Calculations on 2H-silicon carbide (starting prototype: wurtzite) with Vashishta (force field) yield a relative energy vs. the R3m polymorph of 10.03 meV atom⁻¹.